DFT results

Q: What does HSE06 on r2SCAN geometries give for an In atom (bonded to 6 O; 3.93 Å from the defect) at an O vacancy (charge 0; the missing O was bonded to 2 In and 2 Ga; nearest metals Ga at 1.5 Å, Ga at 1.7 Å, In at 2.3 Å, In at 2.4 Å and Ga at 3.4 Å) in amorphous mixed oxide of indium, gallium and zinc in the atomic proportions 4:1:1 (remark: such values missed their lab check, which had only other elements; a learned potential made the glass; the structure isn't a minimum in HSE06; the sign means little, as η is near 1)?
A: The ¹¹⁵In quadrupole coupling C_Q (eQV_zz/h) is 224 MHz.